DFT-r2SCAN predicts that triclinic LaTeO3F in P-1, No. 2 has a volume of 20 Å³/atom.
DFT (LDA) predicts that orthorhombic LiO8 in F222, No. 22 has a volume of 9 Å³/atom.